Calculated properties

Formula  Symmetry  Case  Functional  Remark  Result  lab value
zirconium iron aluminum silicide Zr3FeAl3Si2  P31m  neutral Fe_Si, 27-atom supercell, elemental reference states  PET-OMat-S (machine-learned potential)  -  formation energy E_f 1.23 eV  -
La-Co-Ir compound LaCoIr  Imma  -  PBEsol+SOC  -  average DOS within approximately ±0.4 eV of the Fermi level 1.220 states/eV per atom  -
indium tin bromide InSnBr3  R-3  (10-11) face, d_slab = 12.8 Å  r2SCAN  -  ionization energy 5.46 eV  -
Si5C3  P3m1  -  rMS-RPBEl  -  average DOS within approximately ±0.4 eV of the Fermi level 0.192 states/eV per atom  -
Ru-Ni-Pt compound Ru5Ni2Pt  Cm  -  MACE-MPA-0 (machine-learned potential)  -  G_Hill 136.4 GPa; E_Hill 351.5 GPa; highest Gamma-point phonon wavenumber of the calculated cell 188.9 1/cm; mixing energy relative to Ru5Pt3 and Ru5Ni3 in the C2/m structure -4.958 meV atom⁻¹; νH 0.288; polycrystalline P-wave velocity 6.028 km s⁻¹  -
RhLaSiN  P4/nmm  neutral La_Rh, 32-atom supercell  HSE06  -  average DOS within approximately ±0.4 eV of the Fermi level 0.258 states/eV per atom  -
SrGe2I6  -  isolated sheet  PBEsol  -  lattice parameter a 4.340 Å; b-axis length 22.88 Å; height difference Δz between the highest and lowest atoms 3.673 Å  -
Ba3As2P  P-62m  neutral V_P, 36-atom supercell  HSE06  -  calculated largest Eg near the Fermi energy 0.954 eV; calculated occupied-unoccupied gap 0.000 eV  -
barium zirconium titanium oxide Ba2ZrTiO6  P4mm  Sb_Ti, 1 of 4 replaced  MVS  -  net μ_spin per cell 1 μ_B; highest spin moment of any atom 0.571 μ_B  -
hafnium niobium nitride HfNb2N3  P-6m2  H_N (site 1 of 3), 1 of 24 replaced  PET-OMat-S (machine-learned potential)  -  energy of substitution 2.48 eV  -
Hf-Ir-Rh compound HfIrRh2  P4/mmm  -  r2SCAN  -  average DOS within approximately ±0.4 eV of the Fermi level 0.791 states/eV per atom  -
PtZn3  Pmmn  Co substituting for Pt, 1 in 8  r2SCAN  -  average DOS within approximately ±0.4 eV of the Fermi level 0.297 states/eV per atom  -
calcium tungsten oxide CaWO4  I4_1/a  Sb_W, x_Sb = 12.5%  r2SCAN  -  calculated largest Eg near the Fermi energy 4.400 eV; calculated occupied-unoccupied gap 0.000 eV  -
Sn3TiS7Te  P3m1  Se_S (site 2 of 7), 1 of 21 replaced  LDA  doubtful: it includes the strain energy of another functional's geometry  energy of substitution 0.32 eV  -
calcium manganese iodide Ca2MnI6  -  S_I in a sheet, 1 of 24 replaced  PBEsol  -  electron affinity χ 5.19 eV  -
yttrium cobalt germanide YCo2Ge2  Cmme  Pd_Co (5-fold site), 1 of 12 replaced  r2SCAN  -  average DOS within approximately ±0.4 eV of the Fermi level 0.658 states/eV per atom  -
NbVP  P31m  neutral Nb-on-V antisite, 27-atom cell  r2SCAN  -  mean outward relaxation of the nearest neighbours around the defect 0.035 Å; largest host-atom relaxation distance 0.075 Å  -
Pt-Pd compound PtPd3  P-6m2  (11-20) face, d_slab = 4.1 Å  optB88-vdW  -  average DOS within approximately ±0.2 eV of the Fermi level 2.345 states/eV per atom  -
Au-Cu-In compound Au12CuIn3  Amm2  neutral N_i, 32-atom supercell, elemental reference states  r2SCAN  -  formation energy E_f 2.92 eV  -
CuAl2-type FeGe2  -  Sb_Ge, 1 of 16 replaced  PBEsol  -  average DOS within approximately ±0.4 eV of the Fermi level 0.600 states/eV per atom; spin polarization ratio near the Fermi energy -31.45 %; net μ_spin per cell 8.464 μ_B; highest spin moment of any atom 1.240 μ_B  -
C11b PdTi2  -  (101) face, d_slab = 14.7 Å  HSE06  -  calculated energy gap 0.00 eV  -
La-Au-Cu-Ga compound LaAuCuGa2  P4/nmm  -  SevenNet-l3i5 (machine-learned potential)  -  mean atomic volume 20.0 Å3/atom  -
cadmium zinc telluride Cd5Zn2Te7  R3m  neutral V_Cd (site 1 of 5), 42-atom supercell, elemental reference states  PBEsol  -  formation energy E_f 2.28 eV  -
Ba2Ga3Si  Fmmm  neutral Ga-on-Si antisite, 24-atom cell, from the pure elements  HSE06  doubtful: it includes the strain energy of another functional's geometry  formation energy E_f 0.13 eV  -
chromium carbide Cr3C2  R-3c  -  r2SCAN  -  lattice parameter a 4.866 Å; c 13.60 Å  -
Pt-Ag compound Pt3Ag  R-3m  (11-20) face, d_slab = 4.1 Å  HISS  -  calculated energy gap 0.00 eV  -
Mg-Ag-Zn compound MgAgZn  P-6m2  Li_Zn, 1 of 12 replaced  PET-MAD-S 1.6 (machine-learned potential)  -  energy of substitution -0.03 eV  -
magnesium copper phosphide Mg2Cu3P  P6_3/mmc  -  r2SCAN  -  average DOS within approximately ±0.4 eV of the Fermi level 0.195 states/eV per atom  -
TiRu3Al2  P4/mmm  (110) surface, 8.5 Å film  HISS  -  average DOS within approximately ±0.2 eV of the Fermi level 0.314 states/eV per atom  -
Sr2AgGa3Ge4  P-4m2  neutral Ga interstitial, 30-atom cell, from the pure elements  BEEF-vdW  doubtful: it includes the strain energy of another functional's geometry  formation energy E_f 1.91 eV  -
Zn2SiO4 phase II  -  -  r2SCAN  -  calculated largest Eg near the Fermi energy 3.409 eV; calculated occupied-unoccupied gap 3.409 eV  Zn2SiO4 (willemite, R-3): band gap 5.4 eV
cadmium zinc oxide CdZn3O4  Pmm2  Ni_Zn (site 2 of 2), 1 of 12 replaced  PBEsol+U  -  net μ_spin per cell 2.028 μ_B; highest spin moment of any atom 1.716 μ_B  -